DFT results

Compound	Symmetry	Theory	Result
C₂₀H₁₂F₄N₂	P2₁/c, #14	r²SCAN+rVV10	enthalpy of formation -0.2 eV per atom
IrRb₂Te₃O₁₂	C2/m, #12	r2SCAN	average net Bader charge per Rb atom 0.91 e; average net Bader charge per Ir atom 1.94 e; average net Bader charge per Te atom 3.44 e; average net Bader charge per O atom -1.17 e